* Al3GaGeSb2Te (Cm): MACE-MPA-0 (machine-learned potential) isotropic aggregate VS 2.349 km/s, Debye temperature (elastic) 255.4 K
* Ga3Al3Sb5As (P3m1): DFT (r2SCAN) (remark: without LO-TO splitting) top zone-centre optical mode 334 1/cm
* Hf2SnSe6 (P-3m1), +1.5% (0001) biaxial strain: HSE06+D3 theoretical Eg 1.3 eV
* MgZrIrIn (F-43m): hybrid DFT (HSE06) (remark: without LO-TO splitting) top zone-centre optical mode 298 1/cm
* AlSBr (Pmn21), on the lattice of GaSBr: r2SCAN+D3(BJ) average nearest-neighbor distance ⟨dNN⟩ 2.255 Å, mean distance d_avg of the 4 nearest atoms from the Al site 2.279 Å
* 3R-LaCuO2, (0001) plane strained biaxially by +2.4%, remaining dimensions unchanged: PET-OMAD-S (machine-learned potential) lowest zone-centre optic mode frequency (negative when imaginary) 48.39 1/cm
* AgGaSn2 (P4/mmm): DFT-LDA atomic volume 21 A^3/atom
* Zr2N (P-31m): SevenNet-0 (machine-learned potential) ΔEf -1.2 eV atom⁻¹